formula & space group & case & functional & remark & result \\
\hline
amorphous Si3N4 surface with 4.3 NH2 nm⁻² and 4.3 NH nm⁻² & - & (3-aminopropyl)triethoxysilane adsorbed, surface cell area 1.16 nm² & transition-state theory on HSE06-D3(BJ)//r²SCAN+rVV10 & not checked against measurements; crowded by its periodic images; one patch of a glass that a learned potential made; the slab has a lower form & Arrhenius activation energy of molecular desorption at 250 °C 1.33 eV; log10 of the rate constant for non-dissociative desorption in s⁻¹ at 150 °C 4.8; log10 of the rate constant for non-dissociative desorption in s⁻¹ at 250 °C 7.9; log10 of the rate constant for non-dissociative desorption in s⁻¹ at 350 °C 9.9; log10 of the rate constant for non-dissociative desorption in s⁻¹ at 450 °C 11.4 \\
hexagonal LiCo6Ge6 & #191 & structure optimized with r2SCAN & LAK + Boltzmann transport with a constant mean free path & not checked against measurements & transverse ordinary magnetoresistance Δρ/ρ_0 (three-axis mean, B × mean free path = 100 T·nm) 2.6 %; transverse ordinary magnetoresistance Δρ/ρ_0 (three-axis mean, B × mean free path = 1000 T·nm) 44 %; orbital LMR at B × MFP = 100 T nm (mean of three axes) 1.5 %; orbital LMR at B × MFP = 1000 T nm (mean of three axes) 26 % \\
monoclinic HfO2 & P21/c & vacancy on O's site, threefold O site, neutral, averaged over directions & HSE06 (partly with r²SCAN force constants) + T-matrix and Boltzmann transport & the same calculation in r2SCAN missed its lab check; the host's anharmonic force constants fit less well than usual; a lower structure may have been missed; this charge state may not be the stable one & defect concentration at which κ_latt(300 K) is 10% below its defect-free value 8.2e+19 per cm³ \\
(11-20)-oriented α-AlF3 & - & reaction Al(Me2amd)* + F* + H(Me2amd)(g) → Al(Me2amd)2* + HF(g) (Me2amd = N,N'-dimethylacetamidinate) at a top Al atom (originally bonded to 5 F), 1.39 nm² supercell & ωB97M-V//r²SCAN+rVV10 & not checked against measurements & ΔE_rxn for the ligand-uptake step -0.48 eV \\
Si(100)-(2×1), with one H on each dimer atom & - & reaction Ru(tmm)(CO)3 → Ru(tmm)(CO)2* + CO (Ru(tmm)(CO)3 = tricarbonyl(trimethylenemethane)ruthenium), 1.18 nm² cell, gas at 10 Pa & transition-state theory on optB88-vdW//r²SCAN+rVV10 & r2SCAN+rVV10 missed its lab check on sticking probabilities; with estimated vibrations & log10(net TOF / s⁻¹) at 150 °C, without competing reactions -12.7; log10(net TOF / s⁻¹) at 250 °C, without competing reactions -10.2; log10(net TOF / s⁻¹) at 350 °C, without competing reactions -8.4; log10(net TOF / s⁻¹) at 450 °C, without competing reactions -7.1 \\
surface reaction TiF4* + AlH3* → AlH3F* + TiF3* on the Al-terminated γ-TiAl(110) surface & - & - & harmonic transition-state theory on RPBE//rev-vdW-DF2 & a bond is so stretched that an adsorbate may be little more than its pieces; may include the slab's own magnetism & base-10 logarithm of the per-site reverse rate constant in s⁻¹ at 300 °C and unit coverages 8.1 \\
Zr–O bond cleavage by HCl in the zirconium silicate cluster model Zr(OH)3-OSi(OH)3 in aqueous solution & - & pathway with the new ligand coordinating to the metal first, 3 additional explicit waters, preformed etchant complex at 1 mol/L & ωB97M-V/C-PCM//B3LYP-D4 & this method missed its lab check; the change with temperature is unreliable; the vibrations don't confirm a saddle; the metal has fewer neighbors than in many solids, so may react far more easily than its film; the metal may hold too few waters; ωB97M-V's barriers on metals are below measured ones; forms with a further bridge, which can be much lower, were left out & log10 k (Eyring, per bond, k in s⁻¹, 80 °C, 1 M preassociated etchant) 0.2 \\
the gas-phase dissociation GeCl2I → GeClI + Cl & - & - & B2GP-PLYP-D3(BJ)//ωB97X-D3(BJ) & not checked against measurements & bond dissociation energy (BDE) at 0 K 2.07 eV \\
2D GeS (monolayer, SnS prototype) & - & at +1% biaxial strain, in a form with the cell's two metals shifted opposite ways, on the polar form's lattice & DFT (r2SCAN) & not checked against measurements & ΔE vs. the polar structure 245.31 meV per 4-atom cell \\
an O vacancy holding one H in amorphous In-Zn oxide (In:Zn = 1:5) & - & charge +1, with H bonded to Zn at 1.74 Å, In at 2.00 Å, and 2.67 Å from the nearest O & DFT (r2SCAN) & a learned potential made the glass; this method's wavenumbers just missed their lab check & maximum harmonic vibrational wavenumber of H 1309 cm-1; q_Bader(H) -0.46 e \\
bare Ru(0001) & - & reaction SiH3(NiPr2) → SiH3* + NiPr2* (SiH3(NiPr2) = (diisopropylamino)silane) at a full inhibitor layer of butanethiol (bound by BuSH → C4H9S* + ½ H2; 5.7 per nm²), 1.57 nm² cell, gas at 10 Pa & transition-state theory on r²SCAN+rVV10 & not checked against measurements; from a constrained structure, not a true saddle; the inhibitors move aside, over an unknown barrier; with estimated vibrations & log10 of the prefactor of the reaction from the adsorbed state in s⁻¹ at 250 °C 12.7; base-10 logarithm of the unimolecular rate constant from the adsorbed state in s⁻¹ at 250 °C -40.1 \\
Si–N bond scission by N(CH3)4⁺/OH⁻ in water for the Si(OH)3-N(SiH3)2 cluster model of silicon nitride & - & explicit solvation by 3 extra waters, 1 molar etchant in preassociated form, associative channel & ωB97M-V/SMD//B3LYP-D4 & this method missed its lab check; ωB97M-V's Si-N barriers are far below those from measured etch rates & effective activation Gibbs energy at 25 °C (maximum rise above the lowest preceding minimum, reactants included) 61.7 kJ mol⁻¹; log10 k (Eyring, per bond, k in s⁻¹, 25 °C, 1 M preassociated etchant) 2.0 \\
amorphous SiO2 surface bearing 4.1 OH groups per nm² & - & reaction O-H* + InCp → O-In* + CpH (InCp = (cyclopentadienyl)indium), 1.45 nm² slab cell, gas phase at 10 Pa & transition-state theory on optB88-vdW//r²SCAN+rVV10 & r2SCAN+rVV10 missed its lab check on sticking probabilities; one patch of a glass that a learned potential made; the adsorbed and transition states count from slightly different forms of the surface; the slab has a lower form & log10(net TOF / s⁻¹) at 150 °C, without competing reactions 3.7; log10(net TOF / s⁻¹) at 250 °C, without competing reactions 3.2; log10(net TOF / s⁻¹) at 350 °C, without competing reactions 2.9; log10(net TOF / s⁻¹) at 450 °C, without competing reactions 2.7 \\
amorphous In-Ga-Zn oxide (In:Ga:Zn = 3:1:2) & - & Ga atom (with a share of the trapped electrons; neighbours O at 1.88, 1.94 and 2.00 Å; nearest metal Zn at 2.42 Å; 4.23 Å from the defect) at interstitial H (charge -1; as a hydroxyl; nearest metals Zn at 2.4 Å, Zn at 2.4 Å, Zn at 2.5 Å, In at 2.8 Å and In at 2.9 Å) & DFT (r2SCAN) & a learned potential made the glass; metals trap two of the electrons, and in HSE06 such forms are almost never as stable as charge +1 & sphere-projected s population difference for the same atom (defective minus defect-free) 0.16 \\
Si DB backed by three O atoms near the Si0.75Ge0.25(001)/SiO2 interface, Si0.75Ge0.25 strained to Si & - & 3.6 Å into the amorphous SiO2 from interface 2, total charge 0, reaction: Si-F + H2O → Si-OH + HF & hybrid DFT (HSE06) & one path at one site in one model; not checked against measurements & forward barrier height 1.30 eV \\
pristine α-Al2O3(0001) & - & N atom (in C6H16NSi; bonded to 2 C and Si, and to Al of the surface) of reacted SiH3(NiPr2) (split into C6H16NSi (on Al and O) and H (on Al)), surface coverage 0.73 nm⁻² & r²SCAN+rVV10 & other products may be lower & min. N-C bond distance 1.52 angstrom; d_max(N–C) 1.53 angstrom; r(N-Si) 1.84 angstrom; length of the N-Al bond to the substrate 1.99 angstrom; height h above the top non-H atom of the adsorbate-free slab 2.4 angstrom \\
elementary step SiH2Cl2* + * → SiH2Cl* + Cl* on tetragonal WSi2(112) with Si termination & - & - & harmonic transition-state theory on RPBE//rev-vdW-DF2 & the reactant is unbound in this method, so this means little & log10 k_f(200 °C) in s⁻¹ 5.7; log10 k_f(300 °C) in s⁻¹ 6.8; log10 k_f(400 °C) in s⁻¹ 7.5 \\
CH2CCH2/θ-CuAl2(001) (Al-terminated) & - & - & r²SCAN+rVV10//rev-vdW-DF2 & the same calculation in rev-vdW-DF2 missed its lab check on binding energies & Gibbs adsorption energy within the harmonic approximation at 200 °C and 10 Pa -1.09 eV; Gibbs adsorption energy within the harmonic approximation at 300 °C and 10 Pa -0.81 eV; Gibbs adsorption energy within the harmonic approximation at 400 °C and 10 Pa -0.54 eV \\
fourth transition state in the aqueous cleavage of the Si-N bond of Si(CH3)(NH2)2-NHSiH3 (a cluster model of SiCN) by water (helped by H3PO4) & - & 3 further explicit waters, etchant at 1 mol/L, associative path; at this point: Si-N breaks & B3LYP-D4/C-PCM & - & internuclear distance of the scissile Si–N bond to the leaving group 2.835 angstrom; magnitude of the imaginary vibrational frequency 52 cm-1 \\
low-density non-crystalline InGaZnO4 (mass density 5.53 g/cm³) & - & H atom (of a hydroxyl; nearest O at 0.990 and 1.66 Å; its O has Zn at 2.01 Å (which has 4 O), Ga at 2.09 Å (5 O), In at 2.25 Å (6 O)) at interstitial H (charge -1; as a hydroxyl; nearest metals Zn at 2.4 Å, Ga at 2.4 Å, Ga at 2.5 Å, Ga at 2.6 Å and In at 2.7 Å) & LAK on r²SCAN geometries & such values missed their lab check, which had only other elements; a learned potential made the glass; metals trap two of the electrons, and in HSE06 such forms are almost never as stable as charge +1; includes a lasting rearrangement of the glass & ²H quadrupole coupling constant C_Q 0.206 MHz; asymmetry parameter of the nuclear quadrupole interaction 0.05 \\
gaseous TiCl3(OAc) & - & name: (acetato)trichlorotitanium & ωB97M-V//ωB97X-D3(BJ) & - & Ti 3d AO contribution to the excess-electron MO (optimized anion) 75 %; Cl 3p AO contribution to the excess-electron MO (optimized anion) 15 %; excess-electron orbital weight outside the occupied free-atom shells (relaxed anion) 8 %; √⟨r²⟩ of the excess-electron orbital at the anion's equilibrium structure 1.3 angstrom \\
gas-phase negative ion formation via e⁻ + MoClBr → MoCl + Br⁻ & - & - & CCSD(T)//ωB97X-D3(BJ) & not checked against measurements & reaction threshold energy from thermochemistry at 0 K 0.05 eV \\
activated complex for nitrogen diffusion into the (100) face of iridium & - & N areal density 1.7 × 10¹⁴ cm⁻², lowest-energy subsurface site no deeper than 2.15 Å ↔ lowest-energy site at 2.15–4.3 Å depth & rev-vdW-DF2 & the real surface reconstructs, unlike this one; the saddle leads to a state with a displaced host atom & max. host atom displacement 1.81 angstrom; elastic strain energy stored in the host lattice 3.37 eV \\
tetragonal zirconium trialuminide (ZrAl3) & #139 & (001) slab, outer planes as cut: Al/Zr/Al2/Zr at depths of 0.0/0.1/2.2/4.2 Å, axes: 4.0 × 4.0 × 17.3 Å & rev-vdW-DF2 & not checked against measurements & surface formation energy (at mid-range chemical potentials) 1.9 J m⁻²; surface formation energy (Al-poor limit) 1.7 J m⁻²; surface formation energy (Al-rich limit) 2.1 J m⁻² \\